4H-SiC (P63mc), S on C's site, 4H polytype, charge +1, spin 1/2, on the hexagonal site of C, about Cs symmetry, nucleus: Si with 3 C at 1.84 Å and 1 S at 2.31 Å, with the most spin
functional: PBEsol on HSE06 geometries
site spin magnetisation (Voronoi-cell integration): 0.179 electrons

Si4O5N2 on Si(001), N atom (bonded to 3 Si at 1.74 to 1.75 Å; 2.8 Å from the defect's centre; 1.4 Å into the amorphous Si4O5N2 from the interface) at a Si dangling bond (backed by three Si, a centre of the Pb family) with N in place of the Si (charge 0; 0.8 Å into the Si from the interface) in a stack
functional: r²SCAN ΔSCF on HSE06 geometries
remark: atoms' shifts narrowly missed their lab check; one small model of the interface
N 1s BE shift (reference: mean peak position inside the amorphous Si4O5N2, defect absent): -0.01 eV

amorphous indium gallium zinc oxide with an atomic ratio of In:Ga:Zn = 1:3:2, O atom (bonded to 1 In, 1 Ga and 2 Zn; 3.66 Å from the defect) at an O vacancy holding one H (charge -1; as H on metal; the missing O was bonded to 2 Ga and 2 Zn; nearest metals Ga at 1.8 Å, Zn at 2.2 Å, Ga at 2.4 Å, Zn at 3.3 Å and Ga at 3.6 Å)
functional: HSE06 on r²SCAN geometries
remark: such values missed their lab check; a learned potential made the glass; metals trap two of the electrons, and in HSE06 such forms are almost never as stable as charge +1
¹⁷O quadrupole coupling C_Q (eQV_zz/h): 3.54 MHz

Ca-doped t-ZrO2 (P42/nmc) with 3.12% cation substitution, 1.56% charge-compensating and 3.12% uncompensated O vacancies per O site, stress-free, Zr31CaO61 SQS supercell, one configuration
functional: HSE06 on r²SCAN+rVV10 geometries
remark: not checked against measurements
E_HOMO − E_HOMO(polar Pca2_1 phase), anion-aligned: 0.72 eV
CBM position referenced to the CBM of the polar Pca21 phase, using anion alignment: 0.39 eV

the reaction SiHCl2* → SiHCl* + Cl* on Si/Ti-terminated Ti5Si3(0001)
functional: rev-vdW-DF2
remark: not checked against measurements; the program warned about an electronic state
ΔE of reaction with adsorbates at infinite separation: -1.31 eV

amorphous HfO2 on amorphous Al2O3, O atom (bonded to 3 Al at 1.77 to 1.84 Å; 3.4 Å from the defect's centre; 4.7 Å into the amorphous Al2O3 from the other interface) at an O vacancy (charge +2; 5.1 Å into the amorphous Al2O3 from the interface) in a stack
functional: PBEsol ΔSCF on HSE06 geometries
remark: atoms' shifts narrowly missed their lab check; one small model of the interface; includes a wider rearrangement of the stack
O 1s BE shift (reference: mean peak position inside the amorphous Al2O3, defect absent): 1.21 eV
initial-state O 1s CLS vs. the mean line of the defect-free a-Al2O3 interior: 1.05 eV
final-state relaxation component of the oxygen 1s photoemission shift from the average line inside the amorphous Al2O3 before the defect is introduced: 0.16 eV

As vacancy near the interface of In0.5Ga0.5P strained in-plane to the GaAs(001) lattice, in GaAs, 4.9 Å from interface 1, bonded to 4 Ga atoms
functional: TASK
remark: one site in one model; the same calculation in HSE06 missed its lab check
effective correlation energy U_eff at charge state +2: -0.35 eV
effective correlation energy U_eff at charge state +1: 1.10 eV
effective correlation energy U_eff at charge state 0: -0.06 eV

α-cristobalite SiO2(101) with 4.9 single silanols per nm², band of the Si-O stretch of OH bonded to Si (mixed with the bend of OH bonded to Si; motion of the slab's own bonds; 5 modes per cell) at the reacting site before the step O-H* + BCl3 → O-BCl2* + HCl, 1.6 nm² cell
functional: r²SCAN+rVV10
remark: not checked against measurements
per-cell infrared absorption intensity for light polarized normal to the surface: 370 km/mol